Simulation summary

Ti2SiN (R-3m) was studied in r2SCAN-L, where its density of states within about 0.2 eV of the Fermi energy equals 0.694 states/eV per atom and its average Fermi velocity equals 3.921 10⁵ m/s.

Within r2SCAN-L, bismuth oxytelluride (I4/mmm) (applied [100]–[001] shear of +3%) is found to have an E(ε) − E(0) of 1.260 meV/atom and a τ of 0.703 GPa.

La3IrCuNiAl3 (P-62m) was studied in DFT (PBEsol), where its atomic volume equals 20.2 Å^3/atom.

Within r2SCAN meta-GGA, ordered CuGaS0.5Se1.5 (P1) is found to have a heat of formation of -0.61 eV atom⁻¹.

δ-oxovanadium(V) phosphate (uniaxially strained by +2% along [001]) was studied in DFT (PBEsol) (remark: without LO-TO splitting), where its highest-frequency Γ mode without LO–TO splitting equals 1179 cm-1.

Within DFT (PBEsol), ordered Hf0.75Ti0.25Fe (P4/mmm) is found to have a heat of formation of -0.38 eV atom⁻¹.

K2SrZn2Se3S (P-1) was studied in r2SCANh, where its calculated E_gap equals 2.89 eV.

Ti6Pb2O (P-3m1) was studied in DFT (PBEsol), where its heat of formation equals -0.76 eV atom⁻¹.